{"formula": "amorphous InGaZnO4 of low density (5.24 g/cm³)", "case": "O atom (neighbours Ga at 1.92 Å (which has 4 O), Zn at 1.98 Å (4 O), Zn at 2.04 Å (4 O), In at 2.24 Å (4 O); 3.11 Å from the defect) at an O vacancy (charge +1; the missing O was bonded to 1 In, 1 Ga and 1 Zn; nearest metals In at 2.3 Å, Zn at 2.6 Å, Zn at 2.8 Å, Ga at 2.9 Å and In at 3.1 Å)", "xc": "r2SCAN", "remark": "not checked against measurements; a learned potential made the glass; it may ionize in a larger cell; this form is never the stable one in HSE06", "one-third of the trace of the ¹⁷O hyperfine tensor [MHz]": -125, "principal ¹⁷O hyperfine coupling constant of smallest magnitude [MHz]": -115, "¹⁷O hyperfine tensor eigenvalue of second-largest magnitude [MHz]": -115, "principal value of A(¹⁷O) with the largest magnitude [MHz]": -144}